DFT results

tetragonal Al2MgSb4Si (I-4) by r2SCAN+rVV10 -> net magnetic moment μ 0.00 μB per atom
rhombohedral InSbSn4 (R-3m) by r²SCAN -> formation energy ΔE_cp relative to the most competing phases 133 meV per atom, density of states at the Fermi level 0.32 per eV per atom